Computed values

InAlPSb in Pmm2 by PET-OMat-S (machine-learned potential) → lowest optical phonon at the zone centre (negative if imaginary) 65.12 cm⁻¹
ordered Zr0.5Hf0.5TaN2 in #65, at a pressure of 3 GPa by r2SCAN+rVV10 → density of states within about 0.2 eV of the Fermi level 0.372 states/eV per atom
MgZnO2 in P-4m2, -2.4% biaxial strain in the (110) plane, other dimensions held by PBE+D3(BJ) → mean electron mass 0.28 electron masses
Pt2RuNiSi4 in #6 by MACE-MPA-0 (machine-learned potential) → energy of formation -0.63 eV per atom
Sn2Si5Ge7 in #44, ordered Imm2 structure with 43% unlike-atom pairs by DFT (PBEsol) → energy relative to the Imm2 order with 29% unlike pairs 0.624 meV/atom
ScBiAl2O6 in R3 by MACE-MPA-0 (machine-learned potential) → shear modulus (Hill average) 86.04 GPa, Young's modulus (Hill average) 216.3 GPa, elastic constant C11 320.6 GPa, elastic constant C12 135.0 GPa, elastic constant C13 66.19 GPa, elastic constant C33 211.4 GPa
Cd2STe in P3m1 by DFT (PBE) → volume 31.5 Å³ per atom
Cd2SSe in P3m1 by HSE06@PBE → calculated band gap 1.39 eV
PtMnSTe in R3m by rev-vdW-DF2 → density 7.898 g/cm³, mean distance to the nearest neighbour 2.369 Å, lattice constant a 3.975 Å, lattice constant c 18.89 Å, mean distance from the Mn site to its 7 nearest neighbours 2.600 Å
Ba2PdO3 in #71, -1.5% biaxial strain parallel to (001) by DFT (PBEsol) → density of states within about 0.2 eV of the Fermi level 0.150 states/eV per atom, energy relative to the unstrained cell 5.561 meV/atom, mean in-plane stress, positive in tension -3.438 GPa
TaVSi4 in #3, +1% biaxial strain parallel to (001) by r2SCAN meta-GGA → density of states within about 0.4 eV of the Fermi level 0.366 states/eV per atom
SiTi in #225 by DFT (PBEsol) (remark: without LO-TO splitting) → top optical phonon 409 cm⁻¹
TiTaRuCo in #99 by DFT (PBEsol) → net moment 0.37 μB per atom
Fe6CuZn5B3 in #63 by DFT (PBE) → net moment 0.52 μB per atom
LaTiO2S in #123, at a pressure of 4 GPa by DFT (PBE) → change in volume -2.887 %
Ga3PBi2 in #44 by DFT (PBEsol) → density of states within about 0.2 eV of the Fermi level 0.075 states/eV per atom, shear modulus (Hill average) 27.28 GPa, Young's modulus (Hill average) 69.51 GPa
Ba3ZrTi2O9 in #99 by PBEsol+U → calculated band gap 2.08 eV
rock-salt CuCl by DFT (PBEsol) (remark: doubtful) → bulk modulus 80 GPa [measured: CuCl (sphalerite, F-43m): bulk modulus = 39.3 GPa]
HfVS4 in #164, -2% biaxial strain parallel to (0001) by PBE+D3(BJ) (remark: doubtful) → energy relative to the unstrained cell 8.433 meV/atom
Y6PbSn in P4/mmm by r2SCAN meta-GGA → volume 28.7 Å³ per atom
ordered SnS1.5Se0.5 in #6, +1% biaxial strain parallel to (100) by PBE+D3(BJ) → calculated smallest direct gap 1.151 eV
ZrMo2N3 in #182, ε_biax = +2.4% in the (11-20) plane, all other strains zero by DFT-LDA → mean distance to the nearest neighbour 2.196 Å, shortest distance from Mo to its first shell of neighbours 2.171 Å, longest distance from Mo to its first shell of neighbours 2.284 Å
Li3Al2 in #166, +3.6% biaxial strain parallel to (11-20) by MACE-MPA-0 (machine-learned potential) → volume 16.9 Å³ per atom
TiCo2PtSi4 in #6, -3% strain applied along the [100] axis by DFT (PBE) → volume 13.7 Å³ per atom